ZnMgTe2(11-20) surface (No. 156), 4.4 Å film | HSE06@PBE | E_vac − E_VBM: 6.35 eV
AlScY2O6(11-20) surface (No. 148), 5.5 Å film | LDA | E_vac − E_VBM: 6.42 eV
Ga4TeSe3 (No. 10), sheet, 2 layers | HSE06@PBE | E_vac − E_VBM: 5.81 eV
orthorhombic lithium magnesium nitride(001) surface, 7.5 Å film | PBEsol | E_vac − E_VBM: 2.81 eV
In5As3Sb2(100) surface (No. 119), 6.7 Å film | PBEsol | E_vac − E_VBM: 4.61 eV
HgCd3SeTe3(11-20) surface (No. 160), 9.1 Å film | PBE | E_vac − E_VBM: 5.19 eV
rock-salt YN (Fm-3m), (001) surface, 7.3 Å film | RPBE | E_vac − E_VBM: 2.96 eV
TiSi3C4(11-20) surface (No. 156), 7.8 Å film | TPSS | E_vac − E_VBM: 4.60 eV
PbSe (lead monoselenide), (110) film, about 15 Å thick | LAK | E_vac − E_VBM: 4.52 eV
In2PSb (R3m), (11-20) surface, 8.8 Å film | PBE | E_vac − E_VBM: 4.83 eV
Cd3SSe2 (Cmc21), (110) surface, 4.2 Å film | PBE | E_vac − E_VBM: 5.99 eV
Rh2O3(II)-type diindium trioxide(010) surface, 11.2 Å film | PBEsol | E_vac − E_VBM: 6.30 eV; vs measured: In2O3 (Ia-3): ionisation energy = 8.15 eV
ZnWO4 (P2/c), (001) surface, 10.0 Å film | rVV10 | E_vac − E_VBM: 7.89 eV
chalcopyrite CuGaSe2 (I-42d), (110) surface, 10.0 Å film | HSE06+D3(BJ) | E_vac − E_VBM: 5.88 eV
AlCr3O4Cl4, sheet | PBEsol | E_vac − E_VBM: 5.59 eV
AlIn2Sb2As(11-20) surface (No. 156), 6.6 Å film | PBE | E_vac − E_VBM: 4.76 eV